DFT results

crystal; symmetry; system; method; theoretical band gap [eV]
monoclinic K₂Li₂PtO₄; C2/m; -0.5% uniaxial strain along [001]; MGGAC; 2.18
SrCaPd2O6; Amm2; -; PBEsol; 0.61
cubic ScZn₃; Pm-3m; -; HSEsol; 0.00
rhombohedral CSe₂; R-3c; -; B3LYP; 3.35